Calculations on a zinc substitutional on thallium in cubic perovskite TlMgF$_{3}$ (on 1 of 8 sublattice sites) with r2SCAN0 yield a calculated E$_{gap}$ (HOMO-LUMO) of 3.041 eV, a cell spin magnetic moment of 1 μ_B and a highest spin magnetic moment among all atomic sites of 0.352 μ_B.
Calculations on the (010) orthorhombic AlGaS$_{3}$ surface (Pnma) (5.3 Å thick layer) with PET-OMat-S (machine-learned potential) yield an E$_{surf}$ of 0.40 J m-2.
With DFT (r2SCAN), we obtain for the (100) surface of Tl2PtCl5Br (I4mm) (10.4 Å film) a calculated min. direct gap of 1.761 eV.
Calculations on a silicon substitutional on oxygen (site 1 of 2) in rhombohedral Ni$_{4}$CaO$_{8}$ (R-3m) (on 1 of 16 sublattice sites) with DFT (PBEsol) (remark: doubtful: a label or description may not fit the structure that was computed) yield a ΔE$_{sub}$ of -4.40 eV.